With optB88-vdW//r2SCAN+rVV10, we obtain for the reaction OH* + Hthd → thd* + H2O (Hthd = 2,2,6,6-tetramethyl-3,5-heptanedione (enol)) on amorphous Al2O3 with 7.2 OH per nm² (2.22 nm² cell) (remark: r2SCAN+rVV10 missed its lab check on barriers; one patch of a glass that a learned potential made; the slab has a lower form) an activation barrier (from the adsorbed state) of 0.56 eV and a transition-state energy (relative to the separated reactants) of -1.07 eV.

With r2SCAN+rVV10, we obtain for polar orthorhombic (Pca21) HfO2 with Dy on 12.5% of the cation sites and compensating vacancies on 3.12% of the O sites (stress-free, one quasi-random Hf28Dy4O62 cell, uniform polarization reversal with oxygen crossing the cation planes, through Pbcm) (remark: this method missed its lab check; real films switch at far lower fields) an intrinsic coercive field from the path's steepest slope (forward) of 21.9 MV/cm and an intrinsic coercive field from the path's steepest slope (backward) of 30.1 MV/cm.

With r2SCAN+rVV10, we obtain for a vacancy of S beside a vacancy of S in the same plane in free-standing monolayer MoSSe (Janus 2H) a most stable charge with Fermi level in mid gap of 0.00 e.

With optB88-vdW//rev-vdW-DF2, we obtain for NH₃/Ir(211) (lateral cell area: 1.09 nm²) (remark: at best metastable in rev-vdW-DF2) a mean adsorption energy per adsorbate (negative if bound) (9.1 per nm²) of -0.59 eV.

Calculations on the reaction Zn(THF)* + 2 F* → Zn vacancy + ZnF2(THF)(g) at a top Zn atom (originally bonded to 4 F and 1 O) on fluorinated wurtzite ZnO (10-10) surface with an F coverage of 11.9 nm⁻² (A = 1.34 nm² per surface cell) with RPBE//r2SCAN+rVV10 (remark: not checked against measurements; the surface is metastable, as it has a lower form) yield a desorption energy of the etch product of 0.74 eV.

With DFT-PBEsol, we obtain for CdZrO₃ (perovskite) (stress-free R3c crystal, a ≤ b ≤ c along the pseudocubic cell edges) (remark: not checked against measurements) a mean bond angle at the anions that join octahedra of 144.0 degrees and a largest deviation of a cell angle from 90° of 2.6 degrees.

Calculations on the aqueous cleavage of the Si-N bond of SiF2-NH in the ring SiF2NH(SiH2NH)2 (a cluster model of silicon nitride) by HF with H3O⁺ (associative reaction path, 1 M etchant as a preformed complex, 3 added explicit waters) with PBE0-D3(BJ)/SMD//B3LYP-D4 (remark: this method missed its lab check; in ωB97M-V/SMD it lies below a neighboring minimum, so is no barrier from that side) yield a Gibbs energy of the first transition state relative to the separated reactants (Si-F forms and H transfer, 25 °C) of 33.0 kJ/mol.

With ωB97M-V//ωB97X-D3(BJ), we obtain for loss of I⁺ from gas-phase SiFBrI⁺ leaving neutral SiFBr (remark: not checked against measurements) a dissociation energy at 0 K of 3.76 eV.